the (110) rock salt lithium iodide surface (6.3 Å film) was studied in MS-PBEl, where its electron affinity equals 1.8 eV. Measurements on LiI (Fm-3m) find an electron affinity of 1.4 eV.
SrSb2 (No. 11) was studied in GGA-PBEsol, where its volume equals 30 Å³/atom.
Within HSE06 hybrid DFT, Rb2TeCl4I2 (No. 87) is found to have a formation energy of -1.2 eV/atom.
tantalum triselenide (No. 11) was studied in r2SCAN meta-GGA, where its density of states within about 0.4 eV of the Fermi level equals 0.169 states/eV per atom.
the (110) Pt5Pd surface (No. 123) (5.9 Å film) was studied in MACE-MPA-0 (machine-learned potential), where its surface energy equals 1.9 J/m2.
Within r2SCAN meta-GGA, neutral Nb_Zr (site 2 of 2) in Hf2Zr5NbN8 (No. 10) (32-atom cell) is found to have a density of states within about 0.4 eV of the Fermi level of 0.321 states/eV per atom.
In_Pd (site 2 of 3) in RhPd3Te6 (No. 146) (1 in 12) was studied in HSE06 hybrid DFT (remark: doubtful), where its density of states within about 0.4 eV of the Fermi level equals 0.396 states/eV per atom.
Within DFT-LDA, Ru3Pd2Ni3Ge8 (Pm) is found to have a density of states within about 0.4 eV of the Fermi level of 0.338 states/eV per atom.